We ran r2SCAN on S substituting for Al at the metastable form of the coincidence interface of IrAl(110) with O-terminated α-quartz SiO2(0001) (one solute atom per 1.27 nm², matched at 10:6 surface cells, rotated by 0°, SiO2 strained by 1.4% and -0.6%) (remark: not checked against measurements; an idealized interface, with no sites tried inside the SiO2; the partner has distorted; the clean interface may be only metastable; the host has moments that may be an artifact; the conductor would break within itself first; the fracture surfaces are metastable; the bare oxygen-rich face may have a lower form) and found that its free-surface segregation energy (substitutional, bulk IrAl reference, solute on the IrAl fracture face, negative = binding) is -6.27 eV. When the aqueous conversion of [Mn(NH2OH)(H2O)5]²⁺ (octahedral, sextet, ligand bound by 1 O on N, protonated at amine N) to [Mn(NH2OH)(H2O)6]²⁺ (capped trigonal prismatic, sextet, ligand bound by 1 amine N, protonated at O on N) (balanced by liquid water; ligand, in any protonation state: hydroxylamine) is calculated with PBE0-D3(BJ)/SMD//B3LYP-D4 with no outer waters (remark: not checked against measurements), the ΔG°(25 °C) is 18.3 kJ mol⁻¹. When the dissociation of an isolated TaH2F molecule into TaH2 and F⁻ upon capture of a free electron is calculated with CCSD(T)//ωB97X-D3(BJ) (remark: not checked against measurements; a ground state's spin is unsure), the thermochemical threshold at 0 K is 3.56 eV. We ran CCSD(T)//ωB97X-D3(BJ) on the gas-phase dissociative ionization e⁻ + SnMeBr → SnBr⁺ + CH3 + 2 e⁻ (remark: not checked against measurements) and found that its thermochemical threshold at 0 K is 9.44 eV. When the gas-phase dissociation PMe2Ph → PMePh + CH3 is calculated with ωB97M-V//ωB97X-D3(BJ) (remark: not checked against measurements), the dissociation energy at 0 K is 2.99 eV. When layered hexagonal (held flat) Al0.75Sc0.25N with Ge on 12.5% of the cation sites and compensating vacancies on 4.17% of the cation sites (stress-free, one quasi-random Al28Sc12Ge6N48 cell) is calculated with PBEsol (remark: not checked against measurements), the a-axis length is 3.409 Å and the unit-cell parameter c is 4.286 Å. When an In atom (bonded to 5 O; 3.93 Å from the defect) at interstitial H (charge +1; as a hydroxyl; nearest metals Ga at 2.3 Å, Zn at 2.4 Å, Zn at 2.6 Å, In at 2.8 Å and In at 2.8 Å) in amorphous InGaZnO4 is calculated with r2SCAN (remark: such values missed their lab check, which had only other elements; a learned potential made the glass; includes a lasting rearrangement of the glass), the C_Q (e²qQ/h) of ¹¹⁵In is 323 MHz and the quadrupole asymmetry parameter η is 0.60. When the gas-phase dissociative ionization e⁻ + AlMe2Ph → AlMe2 + Ph⁺ + 2 e⁻ is calculated with CCSD(T)//ωB97X-D3(BJ) (remark: not checked against measurements), the thermochemical threshold at 0 K is 12.32 eV. We ran r2SCAN-D4//ωB97X-D3(BJ) on the gas-phase DEA channel W(C2H4)(CO)5 + e⁻ → W(CO)5⁻ + C2H4 (remark: not checked against measurements) and found that its thermochemical threshold at 0 K is -0.95 eV. We ran transition-state theory on ωB97M-V//r2SCAN+rVV10 on H2 adsorbed on a full inhibitor layer of acetylacetone (enol) (bound by Hacac + OH* → C5H7O2* + H2O; 3.6 per nm²) on amorphous Al2O3 with 7.2 OH per 100 Å² of surface (1.11 nm² cell) (remark: r2SCAN+rVV10 missed its lab check on layers' densities and losses; one patch of a glass that a learned potential made; the slab has a lower form) and found that its log10 of the rate coefficient for molecular desorption in s⁻¹ at 150 °C is 12.8, its log10 of the rate coefficient for molecular desorption in s⁻¹ at 250 °C is 13.0, its log10 of the rate coefficient for molecular desorption in s⁻¹ at 350 °C is 13.0 and its log10 of the rate coefficient for molecular desorption in s⁻¹ at 450 °C is 13.1. When the dipolar dissociation (DD) channel e⁻ + BF2Br → F⁻ + [BFBr]⁺ + e⁻ (gas phase) is calculated with B2GP-PLYP-D3(BJ)//ωB97X-D3(BJ) (remark: not checked against measurements), the thermochemical threshold at 0 K is 11.43 eV. We ran RPBE//rev-vdW-DF2 on the reaction Mo(CH2CHCH2)(Cp)* → Mo(CH2CHCH2)* + (Cp)* on Mo(110) (remark: close to its periodic image, so may depend on the cell's size; DFT didn't follow the whole path) and found that its activation energy (Ea) relative to the adsorbed reactant state is 1.38 eV.